Simulation summary

| compound | space group | method | remark | result |
|---|---|---|---|---|
| cotunnite-type PbBr2 | - | PET-OMAD-S (machine-learned potential) | - | polycrystalline shear modulus in the Voigt-Reuss-Hill approximation 6.06 GPa; isotropic Young's modulus in the Voigt–Reuss–Hill (VRH) scheme 16.50 GPa; polycrystalline Poisson's ratio ν (Hill average) 0.362; polycrystalline longitudinal elastic wave velocity v_l 2.033 km/s; polycrystalline transverse sound velocity 0.946 km/s; Θ_D (elastic) 102.0 K |
| KRbTl2O2 | Cm | TPSSh | - | calculated E_g^dir 2.397 eV |
| Sr4CaO5 | I4/m, #87 | PBEsol | - | mean clamped-ion dielectric constant 3.872; long-wavelength refractive index n_∞ averaged over polarisation directions 1.968; birefringence Δn (n_e − n_o) -0.001 |
| cubic Cs2HfBr6 | - | HSE06 | - | cell volume per atom 38 Å3/atom |
| ScMo5 | C2/m, #12 | WC | - | mean density of states in a window of roughly ±0.2 eV centred on E_F 0.685 states/eV per atom |
| K4PdP2S8 | P-1, #2 | GW (G0W0@r²SCAN) | - | calculated band gap 3.7 eV |
| TiTa2Mo | P4/mmm, #123 | WC | - | cell volume per atom 17 Å3/atom |
| RbSnScF6 | P1 | r2SCAN | doubtful | m_e* 1.07 m_e |
| SrYAuS3 | Cmcm, #63 | LDA | - | calculated band gap 1.4 eV |
| Sb3ScSe2S2Te2 | Cm | HSE06+D3(BJ) | - | calculated E_g^dir 1.222 eV |
| GaAl3N4 | P-43m, #215 | PBEsol | without LO-TO splitting | highest phonon wavenumber at q = 0 (without LO–TO splitting) 703 cm-1 |
| Na2YSbO4 | P2/m, #10 | PBEsol | - | hole effective mass m_h* harmonically averaged over directions 0.955 m_e; polycrystalline shear modulus in the Voigt-Reuss-Hill approximation 47.44 GPa; isotropic Young's modulus in the Voigt–Reuss–Hill (VRH) scheme 119.8 GPa; polycrystalline Poisson's ratio ν (Hill average) 0.263; polycrystalline longitudinal elastic wave velocity v_l 5.548 km/s |